Computed values

DFT-HSE06 gives an In vacancy near the interface of In0.5Ga0.5As strained in-plane to the InP(001) lattice (8.1 Å from the interface 1 plane, in In0.5Ga0.5As, coordinated to 4 As) (remark: one site in one model; the defect moves or rebonds away from this site; not converged with the cell's size; this method missed its lab check; includes rebonding) a ΔQ (+3/+1) of 17.6 amu^½ Å.
r2SCAN+rVV10 on rescaled rev-vdW-DF2 geometries predicts that Si-terminated TaSi2(10-12) with subsurface interstitial S (areal sulfur concentration 1.0 nm⁻², lowest-energy configuration with the atom 2.15–4.3 Å below the surface) (remark: the same calculation in rev-vdW-DF2 missed its lab check on pure metals; a host atom moved far off its site; metastable, as a structure with a displaced host atom lies over 1 eV lower) has an energy of absorption of sulfur with respect to gaseous H2S minus H2 (negative when exothermic) of 4.63 eV and an energy with respect to surface-adsorbed S of 6.84 eV.